First-principles data

Ta(NMe2)5 adsorbed on Ir(111), with a quarter layer of O in fcc hollows (2×2) (non-dissociative adsorption, θ = 0.98 nm⁻²) was studied in r²SCAN+rVV10 (remark: at best metastable, as a reacted form is lower in r2SCAN+rVV10), where its shortest bond from adsorbate H to surface Ir equals 1.85 Å, its largest change in C–H bond distance upon adsorption equals 0.096 Å, its largest change in Ta–N bond distance upon adsorption equals 0.049 Å and its largest change in C–N bond distance upon adsorption equals -0.046 Å.